Computed values

Q: What does rev-vdW-DF2 give for the band of the bend of OH bonded to Hf (one mode per cell) at the reacting site before the step Hf-O-H* + SiMe3(NMe2) → Hf-O-SiMe3* + HNMe2 (earlier: HfCl4 binds at O-H and loses Cl as HCl, then H2O replaces the grafted group's Cl with OH, releasing HCl (three times)) on α-cristobalite SiO2(101) slab bearing 4.9 single silanols (≡Si-OH) per square nanometer of surface (1.6 nm² cell) (remark: not checked against measurements; less sure, as it couples to atoms that were held)?
A: The IR intensity per cell from the dynamic dipole normal to the surface is 10 km/mol.

Q: What does r2SCAN+rVV10 give for the band of the bend of SiH bonded to three Si (the lower in wavenumber of 2 such; one mode per cell) at the reacting site after the step BH3(g) → BH2* + H* (at neighbouring atoms of two dimers in one row (bare Si and bare Si)) on otherwise H-terminated Si(001)-2×1 (2.4 nm² cell) (remark: not checked against measurements; the product may have lower forms)?
A: The IR intensity per cell from the dynamic dipole normal to the surface is 0.1 km/mol.